Simulation summary

HgZn$_3$Ge$_4$I$_{16}$ in Pm by r2SCAN -> density 4.61 g/cm³, energy above competing phases 11 meV/atom, cohesive energy 2.13 eV/atom
Cr2Mo3O12 in R-3 by r2SCAN+U -> density 3.41 g/cm³, energy above competing phases -20 meV/atom
NaHgZn2InTe5 in P2_12_12_1 by r2SCAN+rVV10 -> density 6.02 g/cm³, cohesive energy 2.55 eV/atom
Na$_2$SbAsO$_6$ in R3 by r2SCAN+rVV10 -> density 4.76 g/cm³, energy above competing phases 12 meV/atom, cohesive energy 4.27 eV/atom
InGa$_5$Se$_4$S$_2$ in Cm by r2SCAN+rVV10 -> density 4.76 g/cm³, energy above competing phases 30 meV/atom, cohesive energy 3.57 eV/atom
SrLaAlTiO6 in P4mm by r2SCAN -> density 5.78 g/cm³, energy above competing phases 15 meV/atom, cohesive energy 6.62 eV/atom
Pb$_2$TeO$_6$ in P312 by r2SCAN -> density 7.66 g/cm³, energy above competing phases -7 meV/atom, cohesive energy 3.90 eV/atom
LiZn2F5 in Cmcm by r2SCAN -> density 3.99 g/cm³, energy above competing phases 39 meV/atom, cohesive energy 3.81 eV/atom